{"formula": "Ag₃BaCaO₆Sr", "sg": "Cm", "xc": "r²SCAN", "average distance from Sr to its 8 nearest neighbors [Å]": 2.713, "average distance from Ca to its 8 nearest neighbors [Å]": 2.648}